First-principles data

Within ωB97M-V//r²SCAN+rVV10, HfCl4 adsorbed on a full inhibitor layer of aniline (bound by aniline → C6H6N* + H*; 1.7 per nm²) on bare a-HfO2 (1.19 nm² cell) (remark: not checked against measurements; one patch of a glass that a learned potential made) is found to have a molecular adsorption energy (negative if bound) of -2.75 eV.

The reaction MoO2Br* + H2 → MoHOBr(OH)* on TiN(111) covered by a full O layer sitting where the next N layer would be, one-third H-terminated, with the O-MoO2Br* formed by O-H* + MoO2Br2 → O-MoO2Br* + HBr (0.93 nm² cell, gas at 10 Pa) was studied in transition-state theory on rev-vdW-DF2//r²SCAN+rVV10 (remark: not checked against measurements; a higher saddle may lie on the way; other bonds change too; the reference surface relaxed to a lower form), where its E_a(from adsorbed state, 250 °C) in the Arrhenius rate law equals 1.28 eV, its log10 of the surface reaction rate constant relative to the adsorbed state, k in s⁻¹, T = 250 °C equals -2.9, its log10 of the reverse rate constant in s⁻¹ at 250 °C equals 3.9 and its log10 of the site-normalised forward rate (s⁻¹) at 250 °C, reverse step neglected equals -9.9.